a free-standing (001) film of 6 cation layers cut from monoclinic (P21/c) HfO2, with 2 HCl taken up on each face per 26 Å² cell by r2SCAN+rVV10 (remark: not checked against measurements) -> ⟨dM–O⟩ for surface μ_4-O 2.21 angstrom, average Bader charge of surface O_4c -1.36 e, avg. M–OH bond length (surface OH, bound to 2 cations) 2.06 angstrom, ⟨q_Bader⟩ of μ_2-OH at the surface -0.64 e
free-standing (010) slab of polar orthorhombic (Pca21) Hf0.5Zr0.5O2 with 6 cation layers, P along c, Hf and Zr ordered on alternate planes, 1 NH substituted for as many O per 27 Å² on each face by r2SCAN+rVV10 (remark: not checked against measurements; sensitive to the arrangement of H) -> average bond length of 4-fold coordinated O at the surface with the higher vacuum level 2.20 angstrom, average partial charge (Bader) of O with cation coordination number 4 at the higher-vacuum-level termination -1.35 e
substrate-free ZrO2 film 6 cation layers thick, cut parallel to the (010) plane of the monoclinic P21/c crystal, 27 Å² surface cell, 2 O swapped for NH on each of the top and bottom faces by r2SCAN+rVV10 (remark: not checked against measurements) -> ⟨dM–O⟩ for surface μ_4-O 2.24 angstrom, average Bader charge of surface O_4c -1.39 e